| Compound | Space group | System | Functional | Frequency of the lowest Γ-point optical mode (negative values denote imaginary frequencies) [cm^-1] |
|---|---|---|---|---|
| Pt2RhFe3 | P3m1 | - | MACE-MPA-0 (machine-learned potential) | 29.96 |
| C4H5BrN2O | P-1 | 4 GPa | rVV10 | 51.07 |
| TlCr | Fd-3m | - | HSE06 | 78.63 |
| Sr2TeI2 | R-3m | - | vdW-DF-cx | 48.72 |
| Ga5B2P4Sb3 | R3m | - | MACE-MPA-0 (machine-learned potential) | 30.97 |
| Co2NiPd | P4/nmm | - | PBEsol | 79.14 |
| AuCaP | I-4m2 | - | HSE06 | 53.33 |
| Sb2S2Se | R3m | - | rev-vdW-DF2 | 51.04 |